Simulation summary

reaction Ru(EtCp)(dmpd)* → Ru(CH3C(CH)CHC(CH2)CH3)(EtCp)* + H* on Ru(0001) precovered with 1.3 (EtCp) per nm², 1.59 nm² cell, dmpd: 2,4-dimethylpentadienyl; harmonic transition-state theory on rev-vdW-DF2 (remark: this method missed its lab check on clean surfaces' barriers; the barrier may be too high, as the path starts above the reactants' lowest state; any barrier to entering the layer is left out; may be too fast, as any rise to the separated fragments isn't counted); log₁₀ of the reaction probability per gas-surface collision at 300 °C, without blocking by the layer -0.1